Computed values

tetragonal GeS<sub>2</sub> (I-42d) by r2SCAN meta-GGA -> theoretical smallest valence-to-conduction band gap at the same k-point 2.937 eV
ordered Li<sub>3</sub>P<sub>0.5</sub>As<sub>0.5</sub> (P-6m2), (10-10) biaxial strain, ε = +3% by optB86b-vdW -> theoretical smallest valence-to-conduction band gap at the same k-point 1.719 eV